Simulation summary

formula  space group  case  method  remark  surface energy [J/m^2]
wurtzite CuCl  P63mc  (10-10) surface plane, slab thickness = 16.6 Å  PBEsol  doubtful: it includes the strain energy of another functional's geometry  -0.08
GeSb2Se2Te2  R-3m  (10-11) surface plane, slab thickness = 3.5 Å  r²SCAN  -  0.34
Nb2C  Pnma  (100) surface plane, slab thickness = 10.9 Å  r²SCAN  -  3.29
RbLaCl4  R-3m  (11-20) surface plane, slab thickness = 5.1 Å  PBE+D3(BJ)  -  0.25
GeTi2O6  C2  (001) surface, 11.9 Å film  PBEsol  -  1.56
YNbO4  P2/c  (001) surface plane, slab thickness = 5.3 Å  WC  doubtful: it includes the strain energy of another functional's geometry  0.93
L10 NiPt  P4/mmm  (110) surface plane, slab thickness = 15.4 Å  SevenNet-l3i5 (machine-learned potential)  -  1.97
Mg2PtSi  P63/mmc  (10-10) surface plane, slab thickness = 3.7 Å  PET-OMat-S (machine-learned potential)  -  1.17
NaSbO2  C2/c  (001) surface plane, slab thickness = 10.9 Å  vdW-DF-cx  doubtful: it includes the strain energy of another functional's geometry  0.61
B2 ScRu  -  (110) surface plane, slab thickness = 9.0 Å  PBE  doubtful: it includes the strain energy of another functional's geometry  1.82
Pd4Se  P-421c  (001) surface plane, slab thickness = 8.5 Å  PBEsol  -  1.45
Ga3AlIn2N6  P31m  (10-10) surface plane, slab thickness = 4.9 Å  MACE-MPA-0 (machine-learned potential)  -  1.50
GaBNSb  R3m  (11-20) surface plane, slab thickness = 7.0 Å  RPBE  doubtful: it includes the strain energy of another functional's geometry  0.23
Ta2TiC3  Immm  (001) surface, 9.3 Å film  PET-MAD-S 1.6 (machine-learned potential)  -  3.87
TiPdGe  P-62m  (10-10) surface plane, slab thickness = 15.1 Å  vdW-DF-cx  doubtful: it includes the strain energy of another functional's geometry  2.12
TaNbCN  Cm  (010) surface plane, slab thickness = 4.5 Å  PBE  -  2.82
hexagonal close-packed Lu  -  (0001) surface plane, slab thickness = 13.4 Å  r2SCAN+D3(BJ)  doubtful: it includes the strain energy of another functional's geometry  1.47
Ni3In2Bi2  C2/m  (001) surface, 10.2 Å film  r²SCAN  -  0.77
CeCo2Si2  I4/mmm  (100) surface, 5.8 Å film  r2SCAN+rVV10  -  2.36
rutile SnO2  -  (100) surface plane, slab thickness = 7.2 Å  revPBE  doubtful: it includes the strain energy of another functional's geometry  0.88
CrSi2  I4/mmm  (110) surface plane, slab thickness = 10.9 Å  PBEsol  doubtful  2.30
Cu3Ga  P63/mmc  (0001) surface plane, slab thickness = 6.4 Å  revPBE+D3(BJ)  doubtful: it includes the strain energy of another functional's geometry  2.26
NiPd  R-3m  (11-20) surface plane, slab thickness = 6.7 Å  PBE  -  1.66
Co2Ge  Pnma  (010) surface plane, slab thickness = 5.7 Å  PBEsol  -  2.13